Formula; Space group; Method; Saturation magnetization [T]; Fermi-level spin polarization [%]
BaCaRh4; F-43m; r²SCAN; 0.11; -36